When Zr3MoRu2Si3 (Amm2, No. 38) is calculated with r2SCAN meta-GGA, the unit cell dimension a is 3.500 Å, the unit-cell edge length b is 11.88 Å, the cell length c is 6.968 Å, the density ρ is 7.519 g/cm³, the average distance from each atom to its closest neighbor is 2.580 Å and the minimum distance from Si to its nearest neighbors is 2.438 Å.

We ran HSE06 hybrid DFT on In4AlAs5 (Cm, No. 8) (-0.75% biaxial strain parallel to (100)) and found that its unit cell dimension a is 14.10 Å, its unit-cell edge length b is 4.221 Å, its cell length c is 10.34 Å, its density ρ is 5.311 g/cm³, its average distance from each atom to its closest neighbor is 2.558 Å and its minimum distance from In to its nearest neighbors is 2.619 Å.